Simulation summary

r²SCAN gives C grain-boundary diffusion in fcc Ag along the Σ5 (210)[001] symmetric tilt boundary (remark: this method missed its lab check) a segregation energy from its most stable site in bulk Ag (negative if bound) of -0.34 eV.